formula & symmetry & case & functional & result \\
\hline
Sr$_2$LaWO$_6$ & C2/m & - & r²SCAN & lattice constant a 10.13 Å; lattice constant b 5.945 Å; lattice constant c 6.024 Å; density 6.560 g/cm³; mean distance to the nearest neighbour 2.130 Å; β of the conventional cell 124.1 ° \\
FePt$_2$Ni & P4/mmm & +1.5% biaxial strain parallel to (001), zero out-of-plane strain & WC & calculated band gap 0.0 eV \\